DFT results

With LDA, we obtain for CrTiCN in R3m (-3% biaxial strain in the (0001) plane) (remark: doubtful) a maximum site-projected spin moment of 0.001 Bohr magnetons.
Calculations on spinel MnRh2O4 (+1.2% biaxial strain in the (001) plane) with PBEsol yield a maximum site-projected spin moment of 4.179 Bohr magnetons, a total energy per atom referenced to zero strain of 1.908 meV per atom and an average of the two in-plane principal stresses (tension taken as positive) of 2.472 GPa.
Calculations on TiFeI6 in R3 with LDA yield a maximum site-projected spin moment of 3.356 Bohr magnetons.
Calculations on Hf1 Mn2 O4 in P4122 with PBE+U yield a maximum site-projected spin moment of 4.590 Bohr magnetons.
With r2SCAN, we obtain for B2 PdMn in Pm-3m (remark: not the ground state) a maximum site-projected spin moment of 4.159 Bohr magnetons. As measured, PdMn (P4/mmm) has an ordered moment of 4.4 μB (for Mn, neutron diffraction).
With r2SCAN, we obtain for Bi1 O7 Rb1 V2 in Pmc21 a maximum site-projected spin moment of 0.000 Bohr magnetons.
Calculations on Co3 F6 Hg1 O1 in Cmc21 with r2SCAN yield a maximum site-projected spin moment of 2.730 Bohr magnetons.
With PBEsol, we obtain for a sheet of Ta3CrSe8 (remark: doubtful) a maximum site-projected spin moment of 2.223 Bohr magnetons.